compound; symmetry; method; volume [A^3/atom]
gallium aluminum oxide Ga4Al2O9; P-3c1, No. 165; r²SCAN; 9.3